Computed values

crystal, symmetry, system, method, remark, result
bulk NiCl2, R-3m, etch reaction NiCl2(s) + 2 CH3SH(g) → Ni(SCH3)2(g) + 2 HCl(g), rev-vdW-DF2//r²SCAN+rVV10, only r2SCAN+rVV10 has a lab check's verdict; another spin state is close in energy, overall reaction energy per atom removed 2.67 eV
amorphous InGaZnO4, -, "H atom (neighbours In at 1.81 Å (which has 4 O), In at 2.02 Å (5 O); nearest O at 2.61 and 2.71 Å) at interstitial H (charge -1; as H on metal; nearest metals In at 1.8 Å, In at 2.0 Å, Ga at 3.0 Å, Ga at 3.0 Å and In at 3.1 Å)", LAK on r²SCAN geometries, "such values missed their lab check, which had only other elements; a learned potential made the glass; usually not the lowest form at this charge; includes a lasting rearrangement of the glass", ²H quadrupole coupling constant C_Q 0.058 MHz; EFG asymmetry parameter η 0.35